Simulation summary

According to r²SCAN+rVV10, tricarbonyl(1,3-cyclohexadiene)ruthenium adsorbed on Mo(110), with half a layer of O in threefold hollows (2×1) (adsorbed as the whole molecule, 0.89 per square nanometre) (remark: not checked against measurements; at best metastable, as a reacted form is lower in r2SCAN+rVV10) has an energy of adsorption, negative when adsorption is favorable of -1.69 eV.
According to r²SCAN+rVV10, WOCl₄ adsorbate on a clean NiSi(010) substrate, space group Pnma (No. 62, standard setting), b shortest (adsorbed as the whole molecule, 0.89 per square nanometre) (remark: not checked against measurements; the thin slab distorts; the surface is metastable, as it has a lower form; at best metastable, as a reacted form is lower in r2SCAN+rVV10) has an energy of adsorption, negative when adsorption is favorable of -3.49 eV.